Calculated properties

## tantalum tungsten oxide (Ta3WO8) (P2/m, monoclinic)
DFT (PBEsol) results
DOS near E_F (about ±0.4 eV): 0.379 states/eV per atom

## Mo3S6Se2Ta (Pm, monoclinic), biaxial ε_∥ = +2%, (001) plane
PBE+D3(BJ) results
DOS near E_F (about ±0.4 eV): 0.246 states/eV per atom
E_strained − E_unstrained: 10.70 meV per atom
average in-plane normal stress (+ tensile, − compressive): 4.732 GPa

## AlAs2B3N6 (P3m1, trigonal), at 4 GPa
DFT (PBE) results
DOS near E_F (about ±0.4 eV): 0.175 states/eV per atom

## As2Cl2Co2Ni (Cm, monoclinic), +0.75% [010]/[001] shear strain
DFT (PBE) results
DOS near E_F (about ±0.4 eV): 0.680 states/eV per atom
E_strained − E_unstrained: 0.094 meV per atom
shear stress τ: 0.214 GPa